r2SCAN+rVV10 gives lonsdaleite (C) (P63/mmc) (started as lonsdaleite) an energy relative to the diamond cubic phase of 27.63 meV atom⁻¹.
WC predicts that hexagonal-diamond Ge (P6_3/mmc) (started as lonsdaleite) (remark: doubtful: it includes the strain energy of another functional's geometry) has an energy relative to the diamond cubic phase of 17.78 meV atom⁻¹.